compound & symmetry & system & functional & result \\
\hline
CsCl-type YAg & - & (100) surface, outermost layer half a layer of Ag, subsurface Y & r2SCAN & change in distance of the outermost Ag atoms from the slab midplane on relaxation -0.12 Å \\
La2Si3O9 & C2/m & (001) surface, ending in half a plane of O over 2 O and Si & r2SCAN & change in distance of the outermost O atoms from the slab midplane on relaxation -0.38 Å \\